Relaxed structures from a DFT study of these cases:
- bulk wurtzite Al0.86B0.14N; ordered alloy with zigzag chains of the rarer cation, stress-free
- bulk fcc Rh; stress-free
- a shorted capacitor of wurtzite Al0.86B0.14N (0001) between Rh(111) electrodes; 8 cation planes thick, ordered alloy with zigzag chains of the rarer cation, fcc Rh strained to fit the film, abrupt single-domain model

They can include metastable forms, forms that only their symmetry keeps from distorting, and reference structures, such as a clean host or a free molecule. Many lattices were held, and may come from another functional. Learned potentials proposed many of the starting structures, and made any amorphous part.

A periodic stack of film and electrode (48 Al, 8 B, 56 N and 45 Rh atoms), relaxed in r2SCAN+rVV10 with its third lattice vector free:
157
Lattice="8.0151 0 0 -4.021 6.9563 0 -0.7859 -3.6281 30.7858" pbc="T T T"
B 0.046 0.001 0.072
N 0.193 0.031 1.734
N -0.569 2.999 1.843
N 5.197 0.956 1.871
N 2.23 1.757 1.912
N 4.519 3.929 1.873
N 1.709 4.971 1.887
N -1.324 6.096 1.909
B 1.649 0.297 2.388
Al 6.964 1.28 2.387
Al 3.983 2.237 2.423
Al 1.176 3.259 2.408
Al -1.761 4.317 2.404
Al 3.472 5.371 2.397
Al 0.491 6.288 2.422
N 1.512 0.267 4.085
N -0.981 1.162 4.306
N 4 2.276 4.305
N 1.202 3.312 4.29
N -1.727 4.249 4.286
N 3.496 5.498 4.314
N 0.493 6.287 4.301
B 0.068 0 4.773
Al 5.223 0.957 4.831
Al 2.238 1.865 4.804
Al -0.533 2.93 4.829
Al 4.537 3.99 4.827
Al 1.736 5.013 4.824
Al -1.275 5.977 4.805
N 0.209 0.028 6.49
N 5.224 0.962 6.707
N 2.218 1.746 6.718
N -0.571 2.998 6.704
N 4.509 3.937 6.705
N 1.718 4.973 6.707
N -1.327 6.092 6.718
Al 4.513 -0.665 7.232
B 1.649 0.293 7.185
Al -1.026 1.27 7.218
Al 3.979 2.232 7.231
Al 1.182 3.259 7.233
Al -1.768 4.318 7.235
Al 3.477 5.386 7.216
N 1.508 0.266 8.901
N 4.509 -0.671 9.109
N -0.979 1.158 9.135
N 3.995 2.273 9.112
N 1.206 3.313 9.109
N -1.732 4.252 9.109
N 3.494 5.501 9.135
Al 2.746 -0.98 9.623
B 0.067 0 9.589
Al 5.212 0.955 9.647
Al 2.238 1.868 9.624
Al -0.532 2.938 9.643
Al 4.536 3.981 9.645
Al 1.728 5.015 9.643
N 0.212 0.029 11.31
N 2.698 -0.859 11.539
N 5.216 0.961 11.526
N 2.221 1.749 11.543
N -0.569 3.011 11.52
N 4.514 3.924 11.524
N 1.709 4.973 11.526
B 1.677 0.299 11.954
Al -1.042 1.295 12.001
Al 3.468 5.36 11.998
Al 4.518 -0.663 12.091
Al 3.984 2.23 12.096
Al 1.177 3.264 12.087
Al -1.769 4.321 12.085
N 1.497 0.264 13.735
N 7.53 -1.427 13.942
N -0.958 1.136 13.947
N 4.513 -0.668 13.964
B 0.025 -0.008 14
N 4.007 2.274 13.978
N 1.211 3.329 13.959
N -1.721 4.243 13.954
Al 2.755 -0.996 14.512
Al 2.237 1.892 14.506
Al 5.214 0.939 14.579
Al -0.517 2.938 14.562
Al -3.455 3.99 14.564
Al 1.732 5.028 14.568
N 2.67 -0.827 16.418
N 5.216 0.936 16.444
N 2.19 1.738 16.411
N -0.591 3.014 16.417
N -3.491 3.93 16.417
N 1.735 4.969 16.43
B 1.705 0.323 16.724
N 0.266 0.056 17.006
Al 3.97 2.221 17.06
Al 1.129 3.293 17.134
Al -0.521 -1.683 17.182
Al 4.523 -0.701 17.153
Al -1.115 1.37 17.19
Al -1.762 4.339 17.153
Rh 0.098 0.139 19.26
Rh 4.065 -2.171 19.363
Rh 1.401 -2.184 19.499
Rh 6.749 -2.195 19.497
Rh 2.753 0.159 19.468
Rh 5.399 0.166 19.45
Rh -1.292 2.481 19.473
Rh 1.408 2.487 19.482
Rh 4.062 2.471 19.492
Rh -1.249 -0.607 21.586
Rh 1.404 -0.605 21.638
Rh 4.081 -0.62 21.635
Rh 0.059 1.688 21.614
Rh -2.607 1.708 21.666
Rh 2.734 1.693 21.656
Rh -3.961 4.022 21.682
Rh -1.279 4.031 21.669
Rh 1.374 4.006 21.672
Rh 0.072 -1.376 23.828
Rh 2.742 -1.372 23.835
Rh 5.408 -1.377 23.813
Rh -1.263 0.933 23.83
Rh 1.401 0.94 23.842
Rh 4.073 0.938 23.845
Rh 0.055 3.247 23.847
Rh 2.723 3.255 23.849
Rh -2.614 3.256 23.852
Rh 4.103 -2.18 26.008
Rh 6.797 -2.168 26.023
Rh 1.419 -2.12 26.035
Rh 5.367 0.129 26.004
Rh 0.068 0.211 26.003
Rh -1.306 2.486 26.025
Rh 2.718 0.171 26.075
Rh 1.414 2.497 26.068
Rh 4.072 2.467 26.058
Rh 2.753 -2.933 28.109
Rh -1.269 -0.601 28.058
Rh 0.183 -2.996 28.245
Rh 3.994 -0.697 28.208
Rh 1.293 -0.524 28.234
Rh -2.64 1.551 28.229
Rh 0.017 1.829 28.227
Rh 5.589 -2.883 28.294
Rh 2.724 1.732 28.301
N 3.255 -1.334 30.218
N 0.464 -0.316 30.238
N -2.487 0.655 30.229
N -0.291 2.632 30.23
N 0.673 -3.33 30.26
N 6.224 -2.511 30.358
N 2.733 1.891 30.401
Al -1.304 -0.711 30.732
Al 4.422 -2.684 30.758
Al 1.489 -1.736 30.774
Al 3.776 0.379 30.761
Al 0.969 1.384 30.774
Al -2.05 2.36 30.774
